Crystal	System	Theory	Remark	Arrhenius activation energy for molecular desorption (250 °C) [eV]	log10 of the molecular desorption rate constant in s⁻¹ at 150 °C	log10 of the molecular desorption rate constant in s⁻¹ at 250 °C	log10 of the molecular desorption rate constant in s⁻¹ at 350 °C
a-HfO2 (6.7 OH/nm²)	(cyclopentadienyl)trimethoxohafnium adsorbed on a full inhibitor layer of (dimethylamino)trimethylsilane (bound by SiMe3(NMe2) + H* → SiC3H9* + C2H7N; 2.5 per nm²), less one molecule per cell,, 1.19 nm² supercell	transition-state theory on HSE06-D3(BJ)//r²SCAN+rVV10	not checked against measurements; one patch of a glass that a learned potential made; with estimated vibrations	1.64	3.7	7.5	10.0